We ran r²SCAN on ordered Sn₀.₅Si₀.₅O₂ in I4̄m2, no. 119 and found that its volume is 11.1 Å³/atom.